DFT results

| Formula | Symmetry | Case | Method | Remark | Result |
|---|---|---|---|---|---|
| HfSn2S5Se | P3m1 | point defect P_Se, 1 out of 4 | LDA | doubtful: the moment doesn't fit the electron count, so bands are partly filled on this k-mesh | net spin moment of the cell 0.777 μB; largest spin moment on one atom 0.269 μB |
| Ti2Sn2S7Se | P3m1 | point defect v_Ti (q = 0) (next to 6 S), cell size N_atoms = 36 | PBE+D3(BJ) | - | net spin moment of the cell 0.005 μB; largest spin moment on one atom 0.001 μB |
| MgCdTe2 | P3m1 | point defect Sb_Te (next to 3 Cd and 1 Mg), 1 out of 18 | r2SCAN | doubtful | net spin moment of the cell 0.999 μB |
| GeSi5N8 | Pm | point defect N_i (q = 0), cell size N_atoms = 28 | PBE | - | net spin moment of the cell 1 μB |
| HfZr2TiO8 | I-4 | neutral Zr vacancy (4-fold site), 24-atom cell | mBJ | - | net spin moment of the cell 4 μB; largest spin moment on one atom 0.752 μB |
| YNbO4 | P2/c | point defect N_O (4-fold site), 1 out of 16 | PBEsol | - | net spin moment of the cell 1 μB; largest spin moment on one atom 0.593 μB |
| R8 Si | R-3 | neutral H interstitial, 32-atom cell | HSE03 | doubtful | net spin moment of the cell 0.487 μB; largest spin moment on one atom 0.023 μB |
| BiSb3Se3Te3 | Cm | Cl substituting for Se (next to 6 Sb), 1 in 9 | PBE+D3(BJ) | doubtful | net spin moment of the cell 0.120 μB; largest spin moment on one atom 0.008 μB |
| rock-salt PbSe | Fm-3m | point defect v_Pb (q = 0), cell size N_atoms = 32 | SCAN | doubtful: the moment doesn't fit the electron count, so bands are partly filled on this k-mesh | net spin moment of the cell 0.569 μB; largest spin moment on one atom 0.028 μB |
| Al3NO3 | R-3m | point defect C_N, 1 out of 4 | LDA | - | net spin moment of the cell 1 μB; largest spin moment on one atom 0.543 μB |
| Al2PAs | R3m | point defect Pb_Al (next to 1 As and 3 P), -1.2% equibiaxial strain in (0001) ∥ cubic {111}, replacing 1 in every 14 | HSEsol | doubtful | net spin moment of the cell 0.000 μB; largest spin moment on one atom 0.000 μB |
| Si2GeO6 | C2 | Al substituting for Ge, 1 in 4 | r2SCAN | - | net spin moment of the cell 1 μB; largest spin moment on one atom 0.214 μB |
| Li5NCl2 | R-3m | point defect O_N, 1 out of 4 | PBE | doubtful | net spin moment of the cell 0.400 μB; largest spin moment on one atom 0.005 μB |
| W2S3Se | P3m1 | As substituting for Se, 1 in 4 | PBE0 | doubtful | net spin moment of the cell 0.500 μB; largest spin moment on one atom 0.094 μB |
| Rb2MnS2 | Ibam | point defect Cu_Mn, 1 out of 6 | r2SCAN | not the ground state | net spin moment of the cell 24 μB; largest spin moment on one atom 4.210 μB |
| Ga4Al3As7 | Cm | point defect Al_As (q = 0) (site 3 of 7), cell size N_atoms = 42 | LDA | doubtful: the moment doesn't fit the electron count, so bands are partly filled on this k-mesh | net spin moment of the cell 0.659 μB; largest spin moment on one atom 0.172 μB |